* hexagonal CaZnSn (P6_3mc): r2SCAN+rVV10 net magnetic moment μ 0.00 μ_B/atom
* rhombohedral LaTiO3 (R-3c): r2SCAN+U net magnetic moment μ 0.00 μ_B/atom; vs expt.: LaTiO3 (phase not stated): saturation moment per atom 0.0014 μB (4.2 K, weak ferromagnet)
* CuSi4P3 (Amm2): DFT-r2SCAN net magnetic moment μ 0.00 μ_B/atom
* monoclinic Li11Fe4N8 (C2): DFT-r2SCAN (remark: the magnetic order is undecided) net magnetic moment μ 0.00 μ_B/atom
* rhombohedral Ca2Pd6Al11 (R-3m): DFT-r2SCAN net magnetic moment μ 0.00 μ_B/atom
* monoclinic Mn2O3 (C2/c): r2SCAN+rVV10 net magnetic moment μ 0.40 μ_B/atom
* tetragonal BaPd2Pb2 (P4/nmm): DFT-r2SCAN net magnetic moment μ 0.00 μ_B/atom
* cubic LuPt2Cd (Fm-3m): DFT-r2SCAN net magnetic moment μ 0.00 μ_B/atom
* monoclinic NaAsS2 (P2_1/c): DFT-PBE net magnetic moment μ 0.00 μ_B/atom
* trigonal Sr(IO3)2 (P-3): HSE06+D3 net magnetic moment μ 0.00 μ_B/atom
* monoclinic Sc3TiVSi4 (P2_1): DFT-PBE net magnetic moment μ 0.00 μ_B/atom
* tetragonal Hf2Ti2SbAs (I4mm): DFT-r2SCAN net magnetic moment μ 0.00 μ_B/atom
* tetragonal Ra2Fe2O5 (I4/mmm): r2SCAN+U net magnetic moment μ 0.00 μ_B/atom
* orthorhombic KNaAu2O4 (Amm2): r2SCAN+rVV10 net magnetic moment μ 0.00 μ_B/atom
* trigonal Nb5C3Te4 (P-3m1): DFT-PBE net magnetic moment μ 0.00 μ_B/atom
* monoclinic Sm6O8(O2) (C2/m): DFT-r2SCAN (remark: 4f moments left out) net magnetic moment μ 0.00 μ_B/atom